DFT results

orthorhombic HfRhBi (space group Pnma)
functional: r2SCAN+rVV10
average volume per atom: 20.8 A^3/atom

orthorhombic ordered CdGeAs0.5P1.5 (space group P222_1)
functional: G0W0 from r2SCAN (with r2SCAN's spin-orbit coupling added)
calculated direct bandgap E_g,dir (G0W0 with SOC): 1.29 eV
calculated E_g,dir − E_g (G0W0+SOC): 0.00 eV